Computed values

CuAl in C2/m, off-center F on Al's site, the 4i Al site whose nearest neighbor is Cu at 2.50 Å, cell with β = 125°; r²SCAN (remark: not checked against measurements); formation energy relative to the most stable F site in the extreme Cu-rich limit, where a native defect has zero formation energy: 0.58 eV; formation energy relative to the most stable F site in the extreme Al-rich limit, where a native defect has zero formation energy: 1.49 eV; formation energy above that of the most favorable F site, for chemical potentials at the middle of their allowed range: 1.04 eV